Within PBEsol on HSE06 bands + SOC, YGaO2S in P4mm, No. 99 is found to have a directionally averaged electron mobility at 300 K of 218.0 cm²/(V s), a 300 K electron mobility parallel to the basal plane of 186.1 cm²/(V s) and an electron mobility parallel to c at 300 K of 281.9 cm²/(V s).
zinc blende beryllia was studied in PBEsol on HSE06 bands + SOC, where its directionally averaged electron mobility at 300 K equals 858.3 cm²/(V s), its mean mobility of electrons parallel to the strained plane at T = 300 K equals 858.3 cm²/(V s) and its out-of-plane component of the electron mobility μn under in-plane strain (300 K) equals 858.3 cm²/(V s).
When unstrained CdSe (P63mc) is measured, the hole mobility is 50 cm²/(V s) (300 K). When unstrained CdSe (hexagonal (α), P63mc) is measured, the electron mobility is 650 cm²/(V s). Within PBEsol on HSE06 bands + SOC, wurtzite cadmium selenide in P63mc, No. 186 (+2% [1-100] uniaxial strain) is found to have a directionally averaged electron mobility at 300 K of 720.8 cm²/(V s), a μn (∥ stress, 300 K) of 727.2 cm²/(V s), a mean electron mobility transverse to the applied stress at 300 K of 717.6 cm²/(V s), a directionally averaged hole mobility at 300 K of 44.26 cm²/(V s), a hole mobility parallel to the applied stress at 300 K of 29.95 cm²/(V s) and a μp (⊥ stress, avg., 300 K) of 51.42 cm²/(V s).
In the lab, unstrained Si (Fd-3m) shows an electron mobility of 0.15 m²/(V s) (300 K, pure). In the lab, unstrained Si (diamond structure, Fd-3m) shows a hole mobility of 500 cm²/(V s) (293 K). Within PBEsol on HSE06 bands + SOC, silicon (Si) in C2/m, No. 12 ((001) plane strained biaxially by +3%) is found to have a directionally averaged electron mobility at 300 K of 422.9 cm²/(V s), a mean mobility of electrons parallel to the strained plane at T = 300 K of 574.5 cm²/(V s), an out-of-plane component of the electron mobility μn under in-plane strain (300 K) of 119.8 cm²/(V s), a directionally averaged hole mobility at 300 K of 2938 cm²/(V s), a μh (strain-plane average, 300 K) of 2389 cm²/(V s) and a μh (300 K, perpendicular to the strained plane) of 4037 cm²/(V s).
In experiments on unstrained AlN (P63mc), the electron mobility is 426 cm²/(V s). In experiments on unstrained AlN (wurtzite, P63mc), the hole mobility is 14 cm²/(V s) (300 K, intrinsic). Within PBEsol on HSE06 bands + SOC, AlN in F-43m (+3.38% shear strain between [110] and [001]) is found to have a directionally averaged electron mobility at 300 K of 614.8 cm²/(V s) and a directionally averaged hole mobility at 300 K of 55.19 cm²/(V s).
Experiment gives In0.75Al0.25N (alloy, P63mc) an electron mobility of 2 cm²/(V s) (film, 8e+19 carriers per cm³). ordered In0.75Al0.25N in P-43m, No. 215 ((001) plane strained biaxially by +2%) was studied in PBEsol on HSE06 bands + SOC, where its directionally averaged electron mobility at 300 K equals 1810 cm²/(V s), its mean mobility of electrons parallel to the strained plane at T = 300 K equals 1804 cm²/(V s), its out-of-plane component of the electron mobility μn under in-plane strain (300 K) equals 1821 cm²/(V s), its directionally averaged hole mobility at 300 K equals 21.77 cm²/(V s), its μh (strain-plane average, 300 K) equals 20.57 cm²/(V s) and its μh (300 K, perpendicular to the strained plane) equals 24.18 cm²/(V s).
Within PBEsol on HSE06 bands + SOC, InGaAl2N4 in Amm2, No. 38 is found to have a directionally averaged electron mobility at 300 K of 1050 cm²/(V s), a mean mobility of electrons parallel to the strained plane at T = 300 K of 1080 cm²/(V s), an out-of-plane component of the electron mobility μn under in-plane strain (300 K) of 991.5 cm²/(V s), a directionally averaged hole mobility at 300 K of 75.06 cm²/(V s), a μh (strain-plane average, 300 K) of 89.35 cm²/(V s) and a μh (300 K, perpendicular to the strained plane) of 46.48 cm²/(V s).
Within PBEsol on HSE06 bands + SOC, ZnAlPS in R3m (+1% biaxial strain in the (10-10) plane) is found to have a directionally averaged electron mobility at 300 K of 196.8 cm²/(V s), a mean mobility of electrons parallel to the strained plane at T = 300 K of 211.5 cm²/(V s), an out-of-plane component of the electron mobility μn under in-plane strain (300 K) of 167.3 cm²/(V s), a directionally averaged hole mobility at 300 K of 86.14 cm²/(V s), a μh (strain-plane average, 300 K) of 42.68 cm²/(V s) and a μh (300 K, perpendicular to the strained plane) of 173.1 cm²/(V s).
NaLi2As in R3m, No. 160 was studied in PBEsol on HSE06 bands + SOC, where its directionally averaged electron mobility at 300 K equals 276.3 cm²/(V s), its 300 K electron mobility parallel to the basal plane equals 238.7 cm²/(V s), its electron mobility parallel to c at 300 K equals 351.5 cm²/(V s), its directionally averaged hole mobility at 300 K equals 33.28 cm²/(V s), its basal-plane hole mobility at 300 K equals 49.68 cm²/(V s) and its hole mobility along the c axis at 300 K equals 0.482 cm²/(V s).
Within PBEsol on HSE06 bands + SOC, AsNO in Cc, No. 9 is found to have a directionally averaged electron mobility at 300 K of 95.32 cm²/(V s).
BeOsGe in I4mm, No. 107 was studied in PBEsol on HSE06 bands + SOC, where its directionally averaged electron mobility at 300 K equals 182.9 cm²/(V s), its 300 K electron mobility parallel to the basal plane equals 143.4 cm²/(V s), its electron mobility parallel to c at 300 K equals 261.8 cm²/(V s), its directionally averaged hole mobility at 300 K equals 506.5 cm²/(V s), its basal-plane hole mobility at 300 K equals 405.8 cm²/(V s) and its hole mobility along the c axis at 300 K equals 707.9 cm²/(V s).
AlB2N3 in P3m1, No. 156 (+0.5% [11-20] uniaxial strain) was studied in PBEsol on HSE06 bands + SOC, where its directionally averaged electron mobility at 300 K equals 347.1 cm²/(V s), its μn (∥ stress, 300 K) equals 309.1 cm²/(V s), its mean electron mobility transverse to the applied stress at 300 K equals 366.1 cm²/(V s), its directionally averaged hole mobility at 300 K equals 42.12 cm²/(V s), its hole mobility parallel to the applied stress at 300 K equals 46.30 cm²/(V s) and its μp (⊥ stress, avg., 300 K) equals 40.03 cm²/(V s).
In2AlN3 in P3m1, No. 156 (-0.5% [0001] uniaxial strain) was studied in PBEsol on HSE06 bands + SOC, where its directionally averaged electron mobility at 300 K equals 1805 cm²/(V s), its μn (∥ stress, 300 K) equals 1904 cm²/(V s), its mean electron mobility transverse to the applied stress at 300 K equals 1755 cm²/(V s), its directionally averaged hole mobility at 300 K equals 59.51 cm²/(V s), its hole mobility parallel to the applied stress at 300 K equals 16.78 cm²/(V s) and its μp (⊥ stress, avg., 300 K) equals 80.88 cm²/(V s).
ordered Mg0.5Zn0.5O in I41/amd, No. 141 ((001) plane strained biaxially by -1.5%) was studied in PBEsol on HSE06 bands + SOC, where its directionally averaged electron mobility at 300 K equals 213.7 cm²/(V s), its mean mobility of electrons parallel to the strained plane at T = 300 K equals 230.5 cm²/(V s) and its out-of-plane component of the electron mobility μn under in-plane strain (300 K) equals 180.2 cm²/(V s).
Within PBEsol on HSE06 bands + SOC, AlBNP in P3m1, No. 156 is found to have a directionally averaged electron mobility at 300 K of 372.7 cm²/(V s), a 300 K electron mobility parallel to the basal plane of 309.2 cm²/(V s), an electron mobility parallel to c at 300 K of 499.8 cm²/(V s), a directionally averaged hole mobility at 300 K of 193.8 cm²/(V s), a basal-plane hole mobility at 300 K of 266.5 cm²/(V s) and a hole mobility along the c axis at 300 K of 48.52 cm²/(V s).
Mg2CdO3 in Immm, No. 71 was studied in PBEsol on HSE06 bands + SOC, where its directionally averaged electron mobility at 300 K equals 150.1 cm²/(V s).